Simulation summary

crystal	symmetry	system	functional	trap level E<sub>t</sub> − E<sub>v</sub> (1+/0) [eV]	trap level E<sub>t</sub> − E<sub>v</sub> (0/2−) [eV]
carbon	#227	silicon-carbon pair (Si<sub>C</sub>–C<sub>i</sub>)	r2SCAN	0.44	3.33